the first intermediate in the aqueous cleavage of the Ge-Cl bond of Ge(OH)3-Cl by OH⁻, 3 further explicit waters, etchant at 1 mol/L, associative path; at this point: adduct by ωB97M-V/SMD//B3LYP-D4 -> Wiberg bond index (WBI) for the Ge-Cl bond to the departing group 0.56, IAO atomic charge at the Ge centre 1.56 e, IAO-derived partial atomic charge on the Cl being displaced -0.55 e
second transition state in the aqueous cleavage of the Ge-Cl bond of Ge(OH)3-Cl by acid hydrolysis with H3O⁺, 3 further explicit waters, etchant at 1 mol/L, associative path; at this point: 2 H transfers by ωB97M-V/SMD//B3LYP-D4 -> Wiberg bond index (WBI) for the Ge-Cl bond to the departing group 0.55, IAO atomic charge at the Ge centre 1.64 e, IAO-derived partial atomic charge on the Cl being displaced -0.55 e
second transition state in the aqueous cleavage of the Ge-Cl bond of Ge(OH)3-Cl by F⁻, 3 further explicit waters, etchant at 1 mol/L, associative path; at this point: Ge-Cl breaks by ωB97M-V/SMD//B3LYP-D4 -> Wiberg bond index (WBI) for the Ge-Cl bond to the departing group 0.20, IAO atomic charge at the Ge centre 1.76 e, IAO-derived partial atomic charge on the Cl being displaced -0.73 e
first intermediate in the aqueous cleavage of the Ge-Cl bond of Ge(OH)3-Cl by H3PO4, 3 further explicit waters, etchant at 1 mol/L, associative path; at this point: adduct by ωB97M-V/SMD//B3LYP-D4 -> Wiberg bond index (WBI) for the Ge-Cl bond to the departing group 0.59, IAO atomic charge at the Ge centre 1.62 e, IAO-derived partial atomic charge on the Cl being displaced -0.52 e